r2SCAN meta-GGA gives a Si–Si defect pair (Si_C–Si_C) in 4H-carborundum (4H polytype, charge +2, Cs symmetry, atom: the defect's Si, with 5 Si as neighbours) an on-site force constant (stiffest axis, with all other atoms held) of 26.9 eV/Å², an on-site force constant (middle axis, with all other atoms held) of 25.8 eV/Å² and an on-site force constant (softest axis, with all other atoms held) of 11.0 eV/Å².